First-principles data

crystal & symmetry & system & method & relaxation volume at a bulk-like site far from the fault plane [Å^3] \\
\hline
Si & Fd-3m & Ga on Si's site at the intrinsic stacking fault on (111), charge 0, with its carrier, as in a heavily doped crystal & r2SCAN (VASP) & 2.5 \\